PBEsol ΔSCF on r²SCAN+rVV10 geometries predicts that a surface Ga atom (bonded to 3 O, and to C of the adsorbate; 1.0 Å below the adsorbate-free surface's top heavy atom) beside reacted AlEt3 (split into C4H10Al (on O) and C2H5 (on Ga)) on bare amorphous InGaZnO4 (coverage 0.86 per nm²) (remark: its lab check passed, but had no case like this; one small patch, and a learned potential made the glass; other products may be lower) has a Ga 2p3/2 core-level shift with respect to the substrate line of 0.17 eV.
HSE06 ΔSCF on r²SCAN+rVV10 geometries predicts that a surface Ga atom (bonded to 3 As, and to O of the adsorbate; 0.4 Å below the adsorbate-free surface's top heavy atom) beside intact adsorbed acetylacetone (enol) on clean GaAs(110) (areal coverage of 0.74 per square nanometer) (remark: its lab check passed, but had no case like this) has a Ga 2p3/2 core-level shift with respect to the substrate line of 0.21 eV.
HSE06 ΔSCF on r²SCAN+rVV10 geometries predicts that a surface Ga atom (bonded to 6 O; 3.2 Å below the surface's top heavy atom; one of 4 alike) of (010)-oriented β-Ga2O3 with a hydroxylated surface (terminal OH: 5.8 × 10¹⁴ cm⁻², bridging OH: 5.8 × 10¹⁴ cm⁻²) (remark: its lab check passed, but had no case like this) has a Ga 2p3/2 core-level shift with respect to the substrate line of 0.01 eV.
PBEsol ΔSCF on r²SCAN+rVV10 geometries predicts that a surface Ga atom (bonded to 3 N, and to Br of the adsorbate; 0.1 Å above the adsorbate-free surface's top heavy atom) beside reacted HBr (split into Br (on Ga) and H (on N)) on clean GaN(10-10) (areal coverage of 1.01 per square nanometer) (remark: its lab check passed, but had no case like this; other products may be lower) has a Ga 2p3/2 core-level shift with respect to the substrate line of 0.55 eV.